DFT results

When Ba3Zn2Sn4 (space group C2/m) (+2% biaxial strain in the (001) plane, other dimensions held) is calculated with r2SCAN meta-GGA, the density of states within about 0.2 eV of the Fermi energy is 0.241 states/eV per atom, the strain energy is 7.662 meV atom⁻¹ and the average in-plane normal stress (+ tensile, − compressive) is 1.800 GPa.
We ran r2SCAN meta-GGA on LaPtAlGe (space group Cmcm) and found that its formation energy per atom is -1.15 eV atom⁻¹.
We ran MACE-MPA-0 (machine-learned potential) on SrNiMnGe2 (space group I-4m2) (-0.5% biaxial strain in the (110) plane) and found that its strain energy is 0.370 meV atom⁻¹ and its average in-plane normal stress (+ tensile, − compressive) is -0.637 GPa.
When NbNi3 (space group R-3m) is calculated with LAK, the calculated E_gap is 0.00 eV.
We ran r2SCAN meta-GGA on Pd7Al (space group I4/mmm) (+1.6% biaxial strain in the (001) plane) and found that its atomic volume is 14.8 Å3/atom.
We ran DFT-LDA on CH3Cl (space group P21/c) (at 4 GPa) (remark: without LO-TO splitting) and found that its highest optical phonon frequency at Γ is 3074 cm⁻¹.
When AgCdPS4 (space group I-4) is calculated with RS-DDH, the calculated lowest direct band-gap energy E_dir is 3.797 eV.
When AgSc2AsSe2 (space group I-4m2) is calculated with r2SCANh, the calculated lowest direct band-gap energy E_dir is 2.447 eV.
When CdSiN2 (space group I-42d) (+1.2% biaxial strain in the (001) plane) is calculated with r2SCAN meta-GGA, the conduction-band effective mass is 0.32 mₑ.
When ScRh (space group P4/mmm) is calculated with BLYP, the calculated E_gap is 0.00 eV. Measurements on ScRh (CsCl type, Pm-3m) find a band gap of 0 eV (a metal, no gap).
We ran r2SCAN meta-GGA on Ba3HfZr2P6 (space group C2/m) and found that its Debye temperature (elastic) is 337.7 K.
We ran HSE06 hybrid DFT on Pd4In3 (space group R-3) (+2.25% uniaxial strain along [1-100]) and found that its density of states within about 0.4 eV of the Fermi energy is 0.293 states/eV per atom, its strain energy is 2.124 meV atom⁻¹ and its uniaxial tensile stress (negative in compression) is 0.858 GPa.
We ran r2SCAN meta-GGA on cinnabar CdTe (+2.4% shear strain between [11-20] and [0001]) and found that its calculated E_gap is 0.59 eV. Experiment gives unstrained CdTe (zinc blende, F-43m) a band gap of 1.47 eV (298 K).
When Zn7S5SeTe (space group R3m) (+1.5% uniaxial strain along [0001], other dimensions held) is calculated with HSE06 hybrid DFT, the calculated E_gap is 1.07 eV.
We ran OFR2 on K4Zn4As2BiSb (space group I4mm) and found that its calculated E_gap is 0.00 eV.
When La2Au3Al4Ge (space group P-4m2) is calculated with HSE06 hybrid DFT (remark: doubtful: it includes the strain energy of another functional's geometry), the formation energy per atom is -0.79 eV atom⁻¹.
When WGe (space group P4/nmm) is calculated with r2SCAN meta-GGA, the atomic volume is 15.2 Å3/atom.
We ran DFT (PBEsol) on SrPdBr6 (space group R-3) (+1% uniaxial strain along [1-100]) and found that its calculated lowest direct band-gap energy E_dir is 0.846 eV.
We ran DFT (PBEsol) on RhNi3Cu4 (space group I4/mmm) and found that its compression modulus is 203 GPa.
When MnFe3Co2Pt4 (space group Pmm2) (on the lattice of MnFe3Co2Ni4) is calculated with r2SCAN meta-GGA, the calculated E_gap is 0.00 eV.
We ran r2SCAN meta-GGA on HfTi7O16 (space group P1) (+1% uniaxial strain along [001]) and found that its reciprocal of the direction-averaged inverse hole effective mass is 1.568 mₑ, its strain energy is 0.559 meV atom⁻¹ and its uniaxial tensile stress (negative in compression) is 1.780 GPa.
When VCoGe2 (space group P4/nmm) is calculated with DFT (PBEsol), the density of states within about 0.2 eV of the Fermi energy is 0.748 states/eV per atom.
We ran HSE06 hybrid DFT on Na2NiO3 (space group C2/m) and found that its calculated E_gap is 2.43 eV.
We ran TM on VPt2Se6 (space group P-3m1) (remark: doubtful: it includes the strain energy of another functional's geometry) and found that its formation energy per atom is -0.46 eV atom⁻¹.